Simulation summary

Ti4RuGe (P3m1) / r²SCAN (remark: the magnetic order is undecided) / maximum local magnetic moment: 1.07 μB / volume magnetization μ0M: 0.04 T / magnitude of the spin polarization at the Fermi level: 1 % / ferromagnetic stabilization energy relative to the lowest competing magnetic order: -15 meV per magnetic atom
Ru7SnO16 (Cmmm) / r²SCAN / maximum local magnetic moment: 0.90 μB / volume magnetization μ0M: 0.10 T / magnitude of the spin polarization at the Fermi level: 17 %
V8DyO12 (C2/c) / r2SCAN+U (remark: 4f moments left out; the magnetic order is undecided) / maximum local magnetic moment: 2.05 μB / volume magnetization μ0M: 0.25 T
AlCoMg30O32 (P4/mmm) / r2SCAN+U (remark: the magnetic order is undecided) / maximum local magnetic moment: 1.83 μB / volume magnetization μ0M: 0.04 T / ferromagnetic stabilization energy relative to the lowest competing magnetic order: 0.0 meV per magnetic atom
Zn3NiS5 (Cm) / r2SCAN+rVV10 / maximum local magnetic moment: 1.26 μB / volume magnetization μ0M: 0.00 T / magnitude of the spin polarization at the Fermi level: 0.00 % / ferromagnetic stabilization energy relative to the lowest competing magnetic order: -126 meV per magnetic atom
MoCuO2 (R-3m) / r2SCAN+U / maximum local magnetic moment: 1.77 μB / volume magnetization μ0M: 0.00 T / ferromagnetic stabilization energy relative to the lowest competing magnetic order: -38 meV per magnetic atom
CuFeC2O6 (C2) / r2SCAN+U+rVV10 / maximum local magnetic moment: 3.45 μB / volume magnetization μ0M: 0.34 T / ferromagnetic stabilization energy relative to the lowest competing magnetic order: -12 meV per magnetic atom
TiCa4O5 (Cmcm) / r2SCAN+U / maximum local magnetic moment: 1.15 μB / volume magnetization μ0M: 0.00 T / ferromagnetic stabilization energy relative to the lowest competing magnetic order: -272 meV per magnetic atom
Mn2CaGeN4 (P21/c) / r²SCAN / maximum local magnetic moment: 3.44 μB / volume magnetization μ0M: 0.39 T / ferromagnetic stabilization energy relative to the lowest competing magnetic order: -133 meV per magnetic atom
Mn5PtAs2 (P21/c) / r2SCAN+rVV10 / maximum local magnetic moment: 4.00 μB / volume magnetization μ0M: 0.00 T / magnitude of the spin polarization at the Fermi level: 0.00 % / ferromagnetic stabilization energy relative to the lowest competing magnetic order: -65 meV per magnetic atom
Sr8Ni4O15 (P-4m2) / r²SCAN (remark: the magnetic order is undecided) / maximum local magnetic moment: 0.58 μB / volume magnetization μ0M: 0.00 T / magnitude of the spin polarization at the Fermi level: 0.00 % / ferromagnetic stabilization energy relative to the lowest competing magnetic order: 0.0 meV per magnetic atom
Yb2La2Te5 (Pnma) / r2SCAN+rVV10 (remark: the magnetic order is undecided) / maximum local magnetic moment: 0.12 μB / volume magnetization μ0M: 0.01 T / magnitude of the spin polarization at the Fermi level: 76 %
MnTe2 (Pnnm) / r²SCAN / maximum local magnetic moment: 4.35 μB / volume magnetization μ0M: 0.00 T / magnitude of the spin polarization at the Fermi level: 0.00 % / ferromagnetic stabilization energy relative to the lowest competing magnetic order: -105 meV per magnetic atom; vs measured: MnTe2 (cubic, Pa-3): ordered moment = 5 μB (for Mn, 4.2 K)
VY2O5 (C2/c) / r2SCAN+U (remark: the magnetic order is undecided) / maximum local magnetic moment: 0.71 μB / volume magnetization μ0M: 0.10 T / ferromagnetic stabilization energy relative to the lowest competing magnetic order: 0.0 meV per magnetic atom
YMgFe2 (P63/mmc) / r²SCAN / maximum local magnetic moment: 2.77 μB / volume magnetization μ0M: 0.00 T / magnitude of the spin polarization at the Fermi level: 0.00 % / ferromagnetic stabilization energy relative to the lowest competing magnetic order: -9 meV per magnetic atom
RuY2O6 (P21/c) / r²SCAN / maximum local magnetic moment: 0.89 μB / volume magnetization μ0M: 0.00 T / ferromagnetic stabilization energy relative to the lowest competing magnetic order: -14 meV per magnetic atom